tetragonal Zn₅NiTi₂ [I4/mmm], Ni_Ti⁰ center, cell size N_atoms = 32 by r²SCAN => mean radial shift ⟨Δr⟩ of the defect's first neighbours (negative if inward) -0.043 Å, largest displacement of a host atom 0.100 Å
alpha-V₂O₅ [Pmmn], Ge_O center (1-fold site), substituted fraction x = 1/20 by HSE06 => computed energy gap between occupied and unoccupied states 0.729 eV, total magnetic moment per cell 4 Bohr magnetons, maximum local spin moment 0.985 Bohr magnetons
trigonal MoVP₂ [P3̄m1] by r²SCAN => density of electronic states g(E) within roughly 0.4 eV on either side of the Fermi level 0.441 states/eV per atom
tetragonal CuRh₃Sc₄ [P4/mmm], Cu_Sc⁰ center (14-fold site), 32-atom supercell, elemental reference states by r²SCAN => E_form 1.66 eV
orthorhombic VInO₄ [Cmcm], Al_V center, substituted fraction x = 1/6 by GGA-PBEsol (remark: doubtful) => computed largest E_g near the Fermi energy 2.752 eV
tetragonal CrPrO₄ (110) [I4₁/amd], 7.7 Å slab by SOGGA => density of electronic states g(E) within roughly 0.2 eV on either side of the Fermi level 1.302 states/eV per atom, degree of spin polarisation around E_F 100 %, maximum local spin moment 1.872 Bohr magnetons
trigonal AlCo₂Si₂ [P3̄m1] by v2-sregTM => density of electronic states g(E) within roughly 0.4 eV on either side of the Fermi level 0.336 states/eV per atom
triclinic GaAl₄N₃As₂ [P1] by HSE06 => average nearest-neighbor distance around Al (CN = 2) 1.933 Å